Simulation summary

Task: estimate the HSE12s+SOC result for Sc2Zr3TiNb2C8 (C2/m).
Answer: theoretical band gap 0.00 eV

Q: What does PBEsol+U give for a substitutional vanadium impurity at the Ti site in tetragonal perovskite PbTiO3 (substituted fraction x = 1/8)?
A: The net spin moment of the cell is 0.999 μB and the largest spin moment on one atom is 0.996 μB.

Q: What does r2SCAN+SOC give for the Ru_{Ir} defect in Hf2ZrIrN (Cmcm) (substituted fraction x = 1/6)?
A: The substitution energy is 0.97 eV.

Task: estimate the r2SCAN result for the CaFeNiSi2 (100) surface (I-4m2) (t_film = 5.8 Å).
Answer: work function 3.85 eV

Task: estimate the HISS result for the NbRh8 (110) surface (I4/mmm) (t_film = 11.4 Å).
Answer: work function 4.76 eV

Task: estimate the r2SCAN+SOC result for the Pt_{Ag} defect in Pd5AgP (P4/mmm) (substituted fraction x = 1/4).
Answer: density of states within about 0.4 eV of the Fermi level 0.497 states/eV per atom

Q: What does r2SCAN give for the neutral v_{Mg} defect in MgZnO2 (P63mc) (32-atom cell, μi = μi(pure element))?
A: The defect formation energy is 8.69 eV.

Q: What does r2SCAN+D3(BJ) give for the (110) surface of Fr2TlAlF6 (Fm-3m) (12.9 Å film)?
A: The surface energy is 0.39 J/m2.

Q: What does SevenNet-l3i5 (machine-learned potential) give for P substituting for S in MgAg2GeS4 (I-4) (1 in 16)?
A: The substitution energy is 1.38 eV.

Task: estimate the r2SCAN result for SrCa3Zn2 (P4/mmm).
Answer: energy of formation -0.14 eV/atom

Q: What does PBEsol give for a neutral Al vacancy (site 3 of 3) in Al6P5Sb (C2) (36-atom cell, from the pure elements)?
A: The defect formation energy is 4.68 eV.

Q: What does HSEsol give for a neutral Ti-on-Co antisite in TiCo2Al3 (P4/mmm) (24-atom cell)?
A: The density of states within about 0.4 eV of the Fermi level is 0.397 states/eV per atom.